Simulation summary

When an O vacancy with added NH near the interface of SiO2 on the polar faces of 4H-SiC (0.7 Å into the amorphous SiO2 from interface 2, the C face (000-1) of 4H-SiC against SiO2) is calculated with r2SCAN (remark: one site in one model; shallow levels aren't counted), the stable charge with the Fermi level at the VBM of 4H-SiC is 1 e and the stable charge with the Fermi level at the CBM of 4H-SiC is 0.00 e.